Simulation summary

Q: What does transition-state theory on ωB97M-V//PBE0-D3(BJ) give for the gas-phase reaction Hf(iPr)Cl3 → HfHCl3 + propene (remark: not checked against measurements)?
A: The log10 of the high-pressure rate constant in s⁻¹ (200 °C) is -1.5, the log10 of the high-pressure rate constant in s⁻¹ (300 °C) is 1.1 and the log10 of the high-pressure rate constant in s⁻¹ (400 °C) is 2.9.

Q: What does a collision-limit estimate on PBE0-D3(BJ) give for the gas-phase reaction Mn(dmae)2 → Mn(dmae) + dmae (dmae: 2-dimethylaminoethoxo) (remark: not checked against measurements; the functionals disagree widely)?
A: The log10 of an upper bound on the high-pressure rate constant in s⁻¹ (200 °C) is -23.2, the log10 of an upper bound on the high-pressure rate constant in s⁻¹ (300 °C) is -15.5 and the log10 of an upper bound on the high-pressure rate constant in s⁻¹ (400 °C) is -10.0.